Calculated properties

At the r2SCAN+U level, the (001) surface of Sr3Fe2O5Cl2 (I4/mmm) (ending in Cl over Sr) shows an outward relaxation of surface Cl atoms relative to the slab center of 0.04 Å. According to r²SCAN, a (110)-oriented surface of orthorhombic Au₄Ga (Cmmm, no. 65) (outermost layer Au, subsurface Au and Ga) has an outward relaxation of surface Au atoms relative to the slab center of -0.52 Å. At the r²SCAN level, a (103)-oriented surface of tetragonal TmFe₂Si₂ (I4/mmm, no. 139) (outermost layer Fe, subsurface Si) shows an outward relaxation of surface Fe atoms relative to the slab center of -0.37 Å. At the r2SCAN+rVV10 level, the (010) surface of HgCd2S3 (Cmc21) (ending in HgCd2S3 over HgCd2S3) shows an outward relaxation of surface S atoms relative to the slab center of 0.18 Å, an outward relaxation of surface Hg atoms relative to the slab center of -0.59 Å and an outward relaxation of surface Cd atoms relative to the slab center of -0.60 Å. At the r²SCAN level, a (130)-oriented surface of orthorhombic Pd₃Ge (Cmcm, no. 63) (outermost layer Ge, subsurface Pd) shows an outward relaxation of surface Ge atoms relative to the slab center of 0.00 Å. According to r²SCAN, a (111̄)-oriented surface of monoclinic Lu₂O₂(O₂) (C2/m, no. 12) (outermost layer O, subsurface O and Lu) has an outward relaxation of surface O atoms relative to the slab center of -0.12 Å. At the r2SCAN+rVV10 level, a (101)-oriented surface of monoclinic ordered SrSe₀.₂₅S₀.₇₅ (C2/m, no. 12) (outermost layer Sr₄SeS₃, subsurface Sr₄SeS₃) shows an outward relaxation of surface Sr atoms relative to the slab center of -0.06 Å, an outward relaxation of surface S atoms relative to the slab center of -0.02 Å and an outward relaxation of surface Se atoms relative to the slab center of 0.09 Å. At the r²SCAN level, a (111)-oriented surface of orthorhombic LaOs₂B₂ (Fddd, no. 70) (outermost layer La, subsurface B) shows an outward relaxation of surface La atoms relative to the slab center of -0.03 Å. At the r²SCAN level, the (100) surface of K2CdPb (Cmcm) (ending in K over CdPb) shows an outward relaxation of surface K atoms relative to the slab center of -0.09 Å. According to r²SCAN, a (100)-oriented surface of orthorhombic ZrNiSi (Pnma, no. 62) (outermost layer a half-occupied layer of Zr, subsurface a half-occupied layer of Zr and Ni) has an outward relaxation of surface Zr atoms relative to the slab center of -0.20 Å. According to r²SCAN, a (013)-oriented surface of orthorhombic La₃Y₂Mg₃ (Immm, no. 71) (outermost layer a half-occupied layer of Mg, subsurface Mg and Y) has an outward relaxation of surface Mg atoms relative to the slab center of -0.01 Å. At the r²SCAN level, a (010)-oriented surface of monoclinic LaCuTeS (P2₁/c, no. 14) (outermost layer La, subsurface Te) shows an outward relaxation of surface La atoms relative to the slab center of -0.52 Å.